DFT results

formula	space group	system	theory	calculated band gap [eV]
As1 F6 Na1	R-3, rhombohedral	-	SCAN	5.84
Al4 As1 P3	Amm2, orthorhombic	fixed Ga4P3As cell	HSE06@PBE	1.99
Hf1 O4 Zr1	P-4m2, tetragonal	fixed HfGeO4 cell	r2SCAN	5.00
In2PO5	P-1	-1.5% biaxial strain in the (001) plane, other dimensions held	PBE	2.52